the (10-11) Rb6HgSe4 surface (space group P6_3mc) (outermost layer a half-occupied layer of Rb, subsurface Rb and Rb3Se2 and, on the other side, outermost layer a half-occupied layer of Rb, subsurface Se) was studied in r²SCAN+rVV10, where its surface energy γ̄ (mean of top and bottom surfaces) equals 0.38 J/m² and its mean surface stress (fxx + fyy)/2 (tension positive) equals 0.0 N/m.

Within r2SCAN, the (211) Ho5Mg24 surface (space group I-43m) (outermost layer Mg, subsurface 2 Mg and, on the other side, outermost layer Mg, subsurface 2 Mg and 2 Mg) is found to have a surface energy γ̄ (mean of top and bottom surfaces) of 0.93 J/m² and a mean surface stress (fxx + fyy)/2 (tension positive) of 0.7 N/m.

Within r2SCAN, the (0001) Li3Al2 surface (space group R-3m) (outermost layer Li, subsurface Al and, on the other side, outermost layer Li, subsurface Li and Al) is found to have a surface energy γ̄ (mean of top and bottom surfaces) of 0.67 J/m² and a mean surface stress (fxx + fyy)/2 (tension positive) of 0.3 N/m.

Within r2SCAN, the (101) Ba2Pd4In3Sn surface (space group P-4m2) (outermost layer Ba, subsurface Ba and PdSn and, on the other side, outermost layer PdIn, subsurface PdIn and PdIn) is found to have a surface energy γ̄ (mean of top and bottom surfaces) of 0.84 J/m² and a mean surface stress (fxx + fyy)/2 (tension positive) of 0.5 N/m.